First-principles data

Within DFT (r2SCAN), MgY$_{4}$Se$_{7}$ (Cm, monoclinic) (uniaxially strained by +3% along [010]) (remark: doubtful: the cells may differ in a second way, such as a distortion that only some of them made, so their differences needn't come from the stated change; without LO-TO splitting) is found to have a top optical phonon of 246 cm⁻¹. Within DFT (LDA), ordered PbSe$_{0.8}$Te$_{0.2}$ (C2/m, monoclinic) (remark: without LO-TO splitting) is found to have a top optical phonon of 138 cm⁻¹. CdZnSeTe (I212121) was studied in DFT-PBEsol (remark: without LO-TO splitting), where its top optical phonon equals 199 cm⁻¹. Ag$_{2}$CaGeCl$_{6}$ (R3, rhombohedral) was studied in DFT (r2SCAN) (remark: without LO-TO splitting), where its top optical phonon equals 240 cm⁻¹. Within PET-OMAD-S (machine-learned potential), GaGeSb (P-3m1) (remark: without LO-TO splitting) is found to have a top optical phonon of 245 cm⁻¹. Within MACE-MPA-0 (machine-learned potential), In$_{3}$GaP$_{3}$As (Amm2, orthorhombic) (remark: without LO-TO splitting) is found to have a top optical phonon of 328 cm⁻¹. Within DFT (r2SCAN), BeHgS$_{2}$ (Cm, monoclinic) ((001)-plane biaxial strain: +1.5%, cell clamped out of plane) (remark: without LO-TO splitting) is found to have a top optical phonon of 529 cm⁻¹. MgY$_{2}$Ir$_{2}$ (Immm, orthorhombic) (pressurized to 1.5 GPa) was studied in hybrid DFT (HSE06) (remark: without LO-TO splitting), where its top optical phonon equals 338 cm⁻¹. Within HSE12s, LaScP$_{2}$ (P4/mmm, tetragonal) (remark: without LO-TO splitting) is found to have a top optical phonon of 325 cm⁻¹. Within CHGNet 0.3.0 (machine-learned potential), antiperovskite Ca$_{3}$SnO (uniaxial ε_[111] = -4.5%, ε$_{⊥}$ = 0) (remark: without LO-TO splitting) is found to have a top optical phonon of 201 cm⁻¹. vanadium pentafluoride (VF$_{5}$) (P4/n, tetragonal) (pressurized to 1.5 GPa) was studied in SevenNet-l3i5+D3(BJ) (machine-learned potential) (remark: without LO-TO splitting), where its top optical phonon equals 767 cm⁻¹. TaAu (P4/nmm, tetragonal) (keeping the TaPt lattice) was studied in hybrid DFT (HSE06) (remark: without LO-TO splitting), where its top optical phonon equals 160 cm⁻¹.